compound; space group; theory; result
V2TaN3; P31m; PET-OMAD-S (machine-learned potential); frequency of the lowest Γ-point optical mode (negative values denote imaginary frequencies) 69.37 cm^-1
ScNa2O6Cl; R-3; HSE06; computed band gap 3.11 eV
BaPbZr2O6; Imm2; HSE06; computed lowest direct band-gap energy E_dir 5.091 eV
Ag2SiTeO6; R3; SevenNet-0 (machine-learned potential); frequency of the lowest Γ-point optical mode (negative values denote imaginary frequencies) 70.44 cm^-1